Formula	Space group	System	Functional	Longest N–X distance (X = first-shell neighbor) [Å]	Strain component in the direction normal to (001) [%]
Sc4InN5 (scandium indium nitride)	Immm	biaxial ε∥ = -1.5%, (001) plane	DFT-r2SCAN	2.324	0.813